Crystal, Symmetry, System, Theory, Remark, Result
isolated neutral As–Te diatomic system, -, most stable electronic state found within the spin-unrestricted approach, scalar-relativistic Hartree-Fock, unlike r2SCAN's, net number of unpaired spins (0.7 Å apart) 1
reaction Al(CH3CH(CH2)CH3)3* → Al(CH3CH(CH2)CH3)2* + CH3CH(CH2)CH3* on Al-terminated θ-CuAl2(001) precovered with 15.9 Al per nm², -, slab cell with a surface area of 1.83 nm², harmonic transition-state theory on rev-vdW-DF2, "this method missed its lab check on clean surfaces' barriers; the surface itself rearranges; a bond is so stretched that an adsorbate may be little more than its pieces; an adsorbed state may be short-lived; no saddle was found on the path; may be too fast, as any rise to the separated fragments isn't counted", log10 of the forward rate constant in s⁻¹ (200 °C) 13.0; log10 of the forward rate constant in s⁻¹ (300 °C) 13.1; log10 of the forward rate constant in s⁻¹ (400 °C) 13.1
low-density amorphous InGaZnO4 (4.75 g/cm³), -, "Zn atom (neighbours O at 1.89, 1.95, 1.99 and 2.10 Å; nearest metal In at 2.98 Å; 3.66 Å from the defect) at an O vacancy holding two H (charge +1; as two H on metals; the missing O was bonded to 2 In and 1 Ga; nearest metals Ga at 1.7 Å, In at 2.0 Å, In at 2.4 Å, Ga at 3.3 Å and Zn at 3.9 Å)", r2SCAN meta-GGA, a learned potential made the glass; the structure isn't a minimum in HSE06; this form is never the stable one in HSE06, net s spin on the atom (in its PAW sphere) 0.000 electrons; net p spin on the atom (in its PAW sphere) 0.002 electrons; net d spin on the atom (in its PAW sphere) 0.004 electrons
BN, F-43m, "F on N's site, neutral", r2SCAN meta-GGA, "rough, as a distortion around the defect is nearly unstable", stretching force constant between F and B (the nearest B) -0.2 eV/Å²; stretching force constant between F and B (the 2nd to 4th nearest B) -1.9 eV/Å²
clean Mo(110) surface, -, "C atom (bonded to 3 H and In, and to Mo of the surface) of intact adsorbed InMe3, at a coverage of 0.89/nm²", r2SCAN ΔSCF on r2SCAN+rVV10 geometries, "not checked against measurements; partly dissociated, with a bond stretched by over 18%; at best metastable, as a reacted form is lower", "core-level C 1s binding-energy shift (relative to C bonded to 3 H and In in gaseous InMe3, after adding the adsorbate-free surface's work function) -1.57 eV; initial-state part of the C 1s shift (relative to C bonded to 3 H and In in gaseous InMe3, after adding the adsorbate-free surface's work function) 1.35 eV; final-state (screening) part of the C 1s shift (relative to C bonded to 3 H and In in gaseous InMe3, after adding the adsorbate-free surface's work function) -2.92 eV"
the reaction CHCHCHCHCHO* → CHCHCHCCHO* + H* on Cu(111), -, -, harmonic transition-state theory on r2SCAN+rVV10//rev-vdW-DF2, the same calculation in rev-vdW-DF2 missed its lab check on barriers, "log10 of the forward rate constant in s⁻¹ (200 °C) 1.3; log10 of the forward rate constant in s⁻¹ (300 °C) 3.3; log10 of the forward rate constant in s⁻¹ (400 °C) 4.8; log10 of the backward rate constant in s⁻¹ (300 °C, per site at unit coverages) 6.9"
Ga(C7H5O2)(H2O)5²⁺ (aq), -, "octahedral, singlet, ligand bound by 1 carboxyl O; ligand, in any protonation state: benzoate", ωB97M-V/SMD//B3LYP-D4 with 12 explicit outer waters, -, total intrinsic atomic orbital charge on the outer waters 0.79 e
gaseous Si(NEtMe)(OMe)2, -, name: (ethylmethylamido)dimethoxosilicon, PBE0-D3(BJ)//ωB97X-D3(BJ), not checked against measurements, vertical ionization energy 7.10 eV; adiabatic ionization energy 5.64 eV; vertical electron affinity 0.30 eV; adiabatic electron affinity 1.18 eV; anion vertical detachment energy 1.98 eV
diamond cubic Si, Fd-3m, "O_i-V_Si, lowest-energy configuration for each charge state", DD-r2SCAN, -, transition level above valence band (+1/0) 0.03 eV; pressure coefficient of the transition level's height above the valence band (+1/0) -59 meV/GPa; pressure coefficient of the transition level's depth below the conduction band (+1/0) 42 meV/GPa
"bare NiSi(010), in the setting Pnma, whose b is the shortest axis", -, "surface Si atom (bonded to 4 Ni and Si, and to N of the adsorbate; 0.1 Å above the adsorbate-free surface's top heavy atom) beside intact adsorbed SiH(NMe2)3, coverage 0.89 per nm²", RPBE ΔSCF on r2SCAN+rVV10 geometries, "its lab check passed, but had no case like this; the thin slab distorts; the surface is metastable, as it has a lower form; at best metastable, as a reacted form is lower", "core-level Si 2p3/2 binding energy (from the Fermi level, calibrated to one measured line) 100.12 eV; core-level Si 2p3/2 binding-energy shift (relative to the substrate's own line) 0.44 eV"
hydroxylated α-Al2O3(0001) surface with 15.3 bridging OH groups per nm², -, "band of the bend of OH bonded to two Al (the highest in wavenumber of 3 such; one mode per cell) at the reacting site before the step O-H* + SiCl4 → O-SiCl3* + HCl, 1.4 nm² per periodic cell", r2SCAN+rVV10, not checked against measurements, "infrared intensity (per cell, field normal to the surface) 2.7 km/mol"
zinc blende SiGe, -, "K diffusing interstitially, an ordered alloy, path: the lowest for long-range travel, charge +1", HSE06 hybrid DFT, a rival form or path lies close; not checked against measurements, lowest principal value of the saddle's elastic dipole less the ground state's orientation average (positive if it expands the crystal) -11.2 eV; middle principal value of the saddle's elastic dipole less the ground state's orientation average (positive if it expands the crystal) 8.3 eV; highest principal value of the saddle's elastic dipole less the ground state's orientation average (positive if it expands the crystal) 8.3 eV
amorphous In-Zn mixed oxide with a molar In-to-Zn ratio of 5:1, -, "In atom (neighbours O at 2.05, 2.09, 2.15, 2.22 and 2.23 Å; nearest metal In at 3.13 Å; 3.96 Å from the defect) at an O vacancy (charge +1; the missing O was bonded to 2 In and 1 Zn; nearest metals In at 1.6 Å, Zn at 2.1 Å, In at 2.5 Å, In at 2.6 Å and Zn at 2.7 Å)", HSE06 on r2SCAN geometries, a learned potential made the glass; it may ionize in a larger cell; this form is never the stable one in HSE06, net s spin on the atom (in its PAW sphere) 0.003 electrons; net p spin on the atom (in its PAW sphere) 0.002 electrons; net d spin on the atom (in its PAW sphere) 0.001 electrons
"aqueous cleavage of the In-O bond of In(OH)2(H2O)-OSn(OH)3 (a cluster model of an oxide of In, Ga, Zn or Sn, such as IGZO or ITO) by oxalic acid", -, "explicit solvation by 3 further H2O, 1 mol dm⁻³ etchant, mechanism in which the metal first coordinates the new ligand", PBE0-D3(BJ)/SMD//B3LYP-D4, "this method missed its lab check; the change with temperature is unreliable; the metal has fewer neighbors than in many solids, so may react far more easily than its film; the metal may hold too few waters; ωB97M-V's barriers on metals are below measured ones; forms with a further bridge, which can be much lower, were left out", "log10 of the Eyring rate per bond in s⁻¹ (80 °C, 1 mol/L of etchant) 5.7"
"V_O with 2 N substituting for 2 adjacent O, near the amorphous HfO2/amorphous In2O3 interface", -, "d_int = 2.0 Å (in a-HfO2, from interface #1)", HSE06 hybrid DFT, one site in one model; a nearby site is lower; a lower state of another sort isn't counted; includes a wider rearrangement of the stack; an unsure charge correction; this method missed its lab check, transition level above valence band of amorphous In2O3 (+4/+3) 1.32 eV
CH2CHCH on Si-terminated CoSi2(111), -, -, optB88-vdW//rev-vdW-DF2, the same calculation in rev-vdW-DF2 missed its lab check, formation energy (against CH4(g) and H2(g)) 2.79 eV